When the gas-phase protolysis Pt(MeCp)(CH3)3 + CH3CH2OH → Pt(CH3CH2O)(CH3)3 + MeCpH (MeCpH: 1-methylcyclopentadiene) is calculated with PBE0-D3(BJ)//ωB97X-D3(BJ) (remark: the same calculation in ωB97M-V missed its lab check on activation energies; the saddle lies below the separated products), the enthalpy of the singlet transition state relative to the separated reactants at 298 K is 74.2 kJ mol⁻¹.
We ran PBEsol on HSE06 geometries on Ge(Al)-Ge(Al) in wurtzite aluminum nitride (space group P6_3mc) (charge -1, spin 1/2, about Cs symmetry, nucleus: Ge with 3 N at 2.02 to 2.04 Å, part of the defect, 2.81 Å from the atom with the most spin) (remark: this charge is never the stable one) and found that its germanium-73 quadrupole coupling constant (QCC) is 38.0 MHz and its ∫(ρ↑ − ρ↓) dV over the atom's Voronoi cell is 0.089 electrons.
When Rh(Mg) in periclase (magnesia) (net spin moment: 0 μB for charge +1, 1 μB for charge 0) is calculated with r2SCAN, the ΔQ (+1/0) is 1.50 amu^½ Å and the largest shift in atomic position between the relaxed +1 and 0 charge states is 0.21 Å.
When an O atom (bonded to 4 In at 2.14 to 2.39 Å) in amorphous In2O3 (defect-free, quenched sample 5) is calculated with r2SCAN (remark: such values missed their lab check; a learned potential made the glass), the ¹⁷O NMR quadrupolar coupling parameter C_Q is 2.47 MHz and the electric field gradient asymmetry parameter is 0.40.
When the third transition state in the aqueous cleavage of the Si-Si bond of Si(OH)3-Si(GeH3)3 (a cluster model of SiGe) by OH⁻ (3 further explicit waters, etchant at 1 mol/L, associative path; at this point: H transfer) is calculated with ωB97M-V/SMD//B3LYP-D4, the IAO partial charge of the central Si is 1.89 e and the IAO partial charge of the leaving silicon atom is -0.17 e.
When interstitial oxygen near the SiO2/Si(001) heterointerface (2.8 Å into the Si from interface 1, bonded to 2 Si at charge 0) is calculated with HISS (remark: one site in one model; shallow levels aren't counted), the charge state of lowest formation energy over the whole Si band gap is 0.00 e.
We ran r²SCAN-D4/SMD//B3LYP-D4 on the aqueous cleavage of the Si-Sn bond of SiH2(OH)-SnH3 (a cluster model of SiGeSn) by HF2⁻ (3 further explicit waters, etchant at 1 mol/L, associative path) (remark: this method missed its lab check; rough, as its top isn't a saddle) and found that its Gibbs energy of activation at 25 °C taken as the largest increase from the reactants or any preceding minimum is 46.7 kJ mol⁻¹ and its log10 of the reaction rate per bond in 1/s from the Eyring equation at 25 °C with 1 M etchant is 4.6.
We ran DD-r²SCAN on Se(O) in monoclinic gallium(III) oxide (O sublattice position coordinated by 4 Ga atoms, mean separation 2.01 Å, total spin magnetization 0 μB (charge state +4), 1 μB (charge state +3), metastable state of the +3 defect) (remark: it has rearranged away from the named sites; one charge is never the lowest (negative U); an unsure charge correction; the host also self-traps holes; from an extrapolated curve; such barriers missed their lab check, and real ones can be far lower) and found that its Marcus hole-capture barrier, q = +3 is 0.05 eV.